Computed values

Mg<sub>2</sub>BrI<sub>3</sub> in Pm, +3% uniaxial strain along [010], other dimensions held by r²SCAN+D3(BJ) → lowest optical phonon at the zone centre (negative if imaginary) 62.66 cm⁻¹
H5NBr2 in Imm2 by rVV10 → lowest optical phonon at the zone centre (negative if imaginary) 62.71 cm⁻¹
CuAgIn4 in P4/mmm by DFT (r2SCAN) → lowest optical phonon at the zone centre (negative if imaginary) 68.82 cm⁻¹
HfNbGe<sub>2</sub> in R-3m by DFT (PBEsol) → lowest optical phonon at the zone centre (negative if imaginary) 126.6 cm⁻¹, resistivity from phonons at 300 K (in the basal plane) 50.16 μΩ cm, resistivity from phonons at 300 K (along c) 68.86 μΩ cm, electron-phonon coupling constant λ 0.712, electrons' mean free path at 300 K 2.921 nm
Sc<sub>3</sub>NiCu<sub>2</sub> in Cmmm, +3% biaxial strain in the (001) plane, other dimensions held by DFT (r2SCAN) → lowest optical phonon at the zone centre (negative if imaginary) 41.28 cm⁻¹
Ti<sub>4</sub>Pt<sub>4</sub>In<sub>2</sub>BiSb in I-4 by DFT (r2SCAN) → lowest optical phonon at the zone centre (negative if imaginary) 75.04 cm⁻¹
Ni3Si in Pm-3m, +2% uniaxial strain along [110], other dimensions held by DFT (r2SCAN) → lowest optical phonon at the zone centre (negative if imaginary) 196.4 cm⁻¹
MnFe in Cmmm by DFT (r2SCAN) (remark: doubtful) → lowest optical phonon at the zone centre (negative if imaginary) 174.5 cm⁻¹
Cd3SnS3Te in R3m, on the lattice of Cd3ZnS3Te by hybrid DFT (HSE06) → lowest optical phonon at the zone centre (negative if imaginary) 43.77 cm⁻¹
Hg3CdSe2Te2 in R3m by Stillinger-Weber (force field) → lowest optical phonon at the zone centre (negative if imaginary) 29.06 cm⁻¹
Rb<sub>2</sub>TlPO<sub>4</sub> in I-42m by DFT (r2SCAN) → lowest optical phonon at the zone centre (negative if imaginary) -60.30 cm⁻¹
K2CdPbO4 in P2/m by SevenNet-l3i5 (machine-learned potential) → lowest optical phonon at the zone centre (negative if imaginary) 69.75 cm⁻¹
Rb<sub>3</sub>La<sub>3</sub>S<sub>3</sub>Te<sub>2</sub>Se in Cm by HISS → lowest optical phonon at the zone centre (negative if imaginary) 54.00 cm⁻¹
CdCoNiPb in F-43m, on the lattice of CdRhNiPb by hybrid DFT (HSE06) → lowest optical phonon at the zone centre (negative if imaginary) 118.1 cm⁻¹
Na<sub>2</sub>TlNbO<sub>4</sub> in I-42m, -2% biaxial strain in the (001) plane by DFT (r2SCAN) → lowest optical phonon at the zone centre (negative if imaginary) 30.18 cm⁻¹, mean electronic relative permittivity 3.623, long-wavelength refractive index (mean over directions) 1.903, birefringence (extraordinary less ordinary index) -0.063
Cd<sub>3</sub>Be<sub>3</sub>Se<sub>5</sub>Te in P3m1 by PET-MAD-S 1.6 (machine-learned potential) → lowest optical phonon at the zone centre (negative if imaginary) 24.07 cm⁻¹
hexagonal YSi<sub>2</sub>, +0.8% uniaxial strain along [0001] by DFT (r2SCAN) → lowest optical phonon at the zone centre (negative if imaginary) 125.5 cm⁻¹
AuAl in P2<sub>1</sub>3 by DFT (r2SCAN) → lowest optical phonon at the zone centre (negative if imaginary) 46.12 cm⁻¹
Ba<sub>3</sub>MgO<sub>4</sub> in Cmmm by MACE-MPA-0 (machine-learned potential) → lowest optical phonon at the zone centre (negative if imaginary) -180.6 cm⁻¹
AlPGeS in P3m1 by vdW-DF3-opt1 → lowest optical phonon at the zone centre (negative if imaginary) 78.22 cm⁻¹
AlB2-type ZrB2 in P6/mmm, +6.75% shear strain between [11-20] and [1-100] by hybrid DFT (HSE06) → lowest optical phonon at the zone centre (negative if imaginary) 439.2 cm⁻¹
CaHf2Pt2 in I4/mmm by DFT (PBEsol) → lowest optical phonon at the zone centre (negative if imaginary) 107.8 cm⁻¹
VPd<sub>3</sub>Au<sub>2</sub> in Cmmm by hybrid DFT (HSE06) (remark: not the ground state; doubtful) → lowest optical phonon at the zone centre (negative if imaginary) 77.70 cm⁻¹
palmierite-type Ba<sub>3</sub>V<sub>2</sub>O<sub>8</sub>, +0.75% uniaxial strain along [1-100] by DFT (PBEsol) → lowest optical phonon at the zone centre (negative if imaginary) 27.75 cm⁻¹, mean electronic relative permittivity 4.025, long-wavelength refractive index (mean over directions) 2.006